Computed values

Crystal & Case & Method & Remark & Result \\
\hline
clean W(110) & reaction [C4H9S]* + Ru(EtCp)2 → EtCp* + [C4H9S]Ru(EtCp) (Ru(EtCp)2 = bis(ethylcyclopentadienyl)ruthenium) at a full inhibitor layer of butanethiol (bound by BuSH → C4H9S* + ½ H2; 6.1 per nm²), less one molecule per cell,, 1.48 nm² supercell, gas pressure 10 Pa & transition-state theory on rev-vdW-DF2//r²SCAN+rVV10 & not checked against measurements; from a constrained structure, not a true saddle; the reference layer relaxed to a lower form; with estimated vibrations & log10(k/s⁻¹) from the adsorbed state at 250 °C -43.7 \\
amorphous HfO2 surface with an OH density of 6.7 nm⁻² & reaction HfI4 → HfI4* (between the inhibitors) at a full inhibitor layer of (dimethylamino)trimethylsilane (bound by SiMe3(NMe2) + H* → SiC3H9* + C2H7N; 2.5 per nm²), less one molecule per cell,, 1.19 nm² supercell, gas pressure 10 Pa & transition-state theory on ωB97M-V//r²SCAN+rVV10 & not checked against measurements; a higher saddle may lie on the way; a lower path may exist; from a constrained structure, not a true saddle; one patch of a glass that a learned potential made; the top may be a constrained point on the way into the layer; with estimated vibrations & log₁₀ of the net reaction rate per surface site (s⁻¹) at 150 °C, side reactions ignored -2.9; log₁₀ of the net reaction rate per surface site (s⁻¹) at 250 °C, side reactions ignored 0.0; log₁₀ of the net reaction rate per surface site (s⁻¹) at 350 °C, side reactions ignored 2.0 \\
TiN(100) (clean surface) & reaction [C6H9]* + RuO4 → [C6H9]O2RuO2* at a full inhibitor layer of 1-hexyne (bound by BuCCH → C6H9* + ½ H2; 5.6 per nm²), less one molecule per cell,, supercell area of 1.78 nm² & r²SCAN+rVV10 & not checked against measurements; its electronic state is in doubt; other bonds change too & reaction energy from the separated reactants to the adsorbed products -5.02 eV \\
amorphous SiO2 surface with an OH density of 4.1 nm⁻² & reaction O-[C4H12NSi]* + Mo(NMe2)4 → O-Mo(NMe2)3* + [C4H12NSi]NMe2 (Mo(NMe2)4 = tetrakis(dimethylamido)molybdenum) at a full inhibitor layer of bis(dimethylamino)dimethylsilane (bound by SiMe2(NMe2)2 + H* → SiC4H12N* + C2H7N; 2.1 per nm²), less one molecule per cell,, supercell area of 1.45 nm² & r²SCAN+rVV10 & an unconfirmed saddle; one patch of a glass that a learned potential made; the reference layer relaxed to a lower form; the slab has a lower form & transition-state Si–N distance (reacting atoms) 2.59 Å; transition-state Mo–O distance (reacting atoms) 3.48 Å; transition-state Si–O distance (reacting atoms) 1.72 Å; transition-state Mo–N distance (reacting atoms) 2.06 Å \\
Cu(100)-c(2×2)-Cl (fourfold hollow sites) & reaction Cl* + MoO2Cl2 → MoO2Cl3* (bound by one of its O in the place of that Cl), supercell area of 1.01 nm² & RPBE//r²SCAN+rVV10 & not checked against measurements; the product is barely a minimum & reaction energy from the separated reactants to the adsorbed products 1.75 eV \\
clean Ru(0001) & bis(ethylcyclopentadienyl)ruthenium adsorbed on a full inhibitor layer of acetone (bound by acetone → C3H5O* + ½ H2; 4.4 per nm²), 1.57 nm² supercell, gas pressure 10 Pa & transition-state theory on optB88-vdW//r²SCAN+rVV10 & not checked against measurements; with estimated vibrations & log10 of the equilibrium fractional coverage by the intact molecule at 250 °C, ignoring reactions -6.2 \\
clean Mo(110) & reaction AlCl3 → AlCl2* + Cl* at a full inhibitor layer of (dimethylamino)trimethylsilane (bound by SiMe3(NMe2) → SiC5H14N* + ½ H2; 2.0 per nm²), 1.54 nm² supercell, gas pressure 10 Pa & transition-state theory on r²SCAN+rVV10 & not checked against measurements; a higher saddle may lie on the way; other bonds change too; the inhibitors move aside, over an unknown barrier; with estimated vibrations & log₁₀ of the net reaction rate per surface site (s⁻¹) at 150 °C, side reactions ignored 4.3; log₁₀ of the net reaction rate per surface site (s⁻¹) at 250 °C, side reactions ignored 4.3; log₁₀ of the net reaction rate per surface site (s⁻¹) at 350 °C, side reactions ignored 4.3 \\
amorphous Al2O3 surface with an OH density of 7.2 nm⁻² & reaction O-[C3H9Si]* + WOCl4 → O-WCl4(O[C3H9Si])* at a full inhibitor layer of (dimethylamino)trimethylsilane (bound by SiMe3(NMe2) + H* → SiC3H9* + C2H7N; 2.7 per nm²), 1.11 nm² supercell, gas pressure 10 Pa & transition-state theory on optB88-vdW//r²SCAN+rVV10 & not checked against measurements; one patch of a glass that a learned potential made; the product can fall back, so it assumes a further step that takes 1 s; the slab has a lower form; with estimated vibrations & log₁₀ of the net reaction rate per surface site (s⁻¹) at 250 °C, side reactions ignored -8.4; log₁₀ of the net reaction rate per surface site (s⁻¹) at 400 °C, side reactions ignored -7.5; log₁₀ of the net reaction rate per surface site (s⁻¹) at 550 °C, side reactions ignored -8.7 \\
amorphous Si3N4 with 4.3 NH2 and 4.3 NH per nm² & reaction N-H* + Ir(acac)3 → N-Ir(acac)2* + Hacac (Ir(acac)3 = tris(acetylacetonato)iridium), 2.33 nm² cell & r²SCAN+rVV10 & this method missed its lab check on barriers; its edge-sharing tetrahedra may be unusually reactive; one patch of a glass that a learned potential made; the slab has a lower form & activation energy from the adsorbed state 1.77 eV; transition-state level, with the zero of energy at the separated reactants 0.69 eV \\
bare Cu(111) surface versus a methylated amorphous SiO2 surface used to model SiOCH, with 2.8 Si-CH3 and 1.4 OH per nm² & initial uptake of bis(2,4-dimethylpentadienyl)ruthenium with no inhibitor, at 10 Pa precursor & transition-state theory on r²SCAN+rVV10 (no better than guessing on published processes) & this method missed its lab check on sticking probabilities; first steps on ideal surfaces, not a film's selectivity; one patch of a glass that a learned potential made; the limits are for a further step that takes 1 s or no time; the slab may have a lower form; this approach missed its lab check on selectivity; uptake on Cu(111) may be too high; uptake on SiOCH may be too low & lower bound on log10 of the ratio of uptake rates, Cu(111) to SiOCH, at 150 °C 7.2; upper limit of log10 of the uptake rate on Cu(111) over that on SiOCH at 150 °C 10.8 \\